DFT results

quartz (silicon dioxide) in P3221, defect pair of Al at the Si position and an interstitial H atom, charge +1, spin 1/2, about C1 symmetry, nucleus: H with 1 O at 0.98 Å, part of the defect, 3.33 Å from the atom with the most spin by r2SCAN on HSE06 geometries (remark: HSE06, which gave the structure, may spread the hole too far) => isotropic ¹H hyperfine coupling a 0.08 MHz, axial ¹H hyperfine coupling b (A∥ = a + 2b) 1.20 MHz, net spin on the atom (in its Voronoi cell) -0.001 electrons
monoclinic hafnia in P21/c, defect pair of N at the O position and an interstitial H atom, charge +1, spin 1/2, on the O site with 3 Hf at a mean 2.08 Å, about C1 symmetry, nucleus: H with 1 N at 1.03 Å and 1 Hf at 2.47 Å, part of the defect, 1.03 Å from the atom with the most spin by HSE06 (remark: this charge is never the stable one) => isotropic ¹H hyperfine coupling a -46.1 MHz, axial ¹H hyperfine coupling b (A∥ = a + 2b) 25.0 MHz, net spin on the atom (in its Voronoi cell) 0.041 electrons, net s spin on the atom (in its PAW sphere) -0.011 electrons, net p spin on the atom (in its PAW sphere) 0.006 electrons